r²SCAN gives SrSCl (Immm, No. 71) a formation enthalpy of -2.23 eV atom⁻¹.